Calculated properties

When oxygen substituting for phosphorus in rhombohedral ordered Ga$_{0.5}$Al$_{0.5}$P$_{0.5}$Sb$_{0.5}$ (R3m) (sublattice concentration 1/7) is calculated with r2SCAN, the density of states within about 0.4 eV of the Fermi energy is 0.117 states/eV per atom.
When tetragonal WIrO$_4$ (P-42$_1$m) is calculated with PBEsol, the density of states within about 0.4 eV of the Fermi energy is 0.458 states/eV per atom.
When O substituting for N in MgNSe3 (R-3) (25% O) is calculated with PBE+D3(BJ), the density of states within about 0.4 eV of the Fermi energy is 0.209 states/eV per atom.
We ran PBEsol on tin substituting for phosphorus (site 2 of 2) in monoclinic B$_6$N$_3$AsP$_2$ (Cm) (sublattice concentration 1/4) and found that its density of states within about 0.4 eV of the Fermi energy is 0.048 states/eV per atom.
When Ta substituting for Zr in ZrTiN2 (P-6m2) (11.1% Ta) is calculated with PBEsol, the density of states within about 0.4 eV of the Fermi energy is 0.322 states/eV per atom.
We ran PBEsol on cadmium substituting for indium in tetragonal HgIn$_2$ (I4/mmm) (5.56% Cd doping) and found that its density of states within about 0.4 eV of the Fermi energy is 0.392 states/eV per atom.
We ran PBE on a neutral vacant titanium site (site 2 of 4) in orthorhombic ordered Zr$_{0.25}$Ti$_{1.75}$N (Amm2) (calculated in a cell of 24 atoms) and found that its density of states within about 0.4 eV of the Fermi energy is 0.644 states/eV per atom.
When monoclinic Cd$_2$ZnO$_3$ (C2/m) is calculated with PBEsol (remark: doubtful), the density of states within about 0.4 eV of the Fermi energy is 0.034 states/eV per atom.
We ran PBE on orthorhombic ordered AlIn$_{0.5}$Ga$_{0.5}$NAs (Cmm2) and found that its density of states within about 0.4 eV of the Fermi energy is 0.233 states/eV per atom.
We ran LDA on Bi substituting for Se in TiSeS (P-3m1) (25% Bi) and found that its density of states within about 0.4 eV of the Fermi energy is 0.354 states/eV per atom.
When a neutral vacant oxygen site (site 1 of 3) in orthorhombic WIr$_3$O$_8$ (Cmmm) (calculated in a cell of 24 atoms) is calculated with r2SCAN+rVV10, the density of states within about 0.4 eV of the Fermi energy is 0.425 states/eV per atom.
When trigonal In$_3$NPAs (P3m1) is calculated with LDA, the density of states within about 0.4 eV of the Fermi energy is 0.109 states/eV per atom.
We ran r2SCAN+rVV10 on indium substituting for germanium in orthorhombic TaTi$_3$Si$_3$Ge (Pmm2) (sublattice concentration 1/4) and found that its density of states within about 0.4 eV of the Fermi energy is 0.536 states/eV per atom.
When lead substituting for indium in hexagonal LaPd$_2$In (P6$_3$/mmc) (sublattice concentration 1/8) is calculated with PBEsol, the density of states within about 0.4 eV of the Fermi energy is 0.544 states/eV per atom.
We ran PBEsol on cubic CuRh$_2$O$_4$ (remark: doubtful) and found that its density of states within about 0.4 eV of the Fermi energy is 0.643 states/eV per atom and its spin polarisation near the Fermi level is -27.70 %.
When gallium substituting for aluminum (next to 3 Al and 8 Cu) in η2-AlCu (C2/m) (20% Ga doping) is calculated with LDA, the density of states within about 0.4 eV of the Fermi energy is 0.207 states/eV per atom.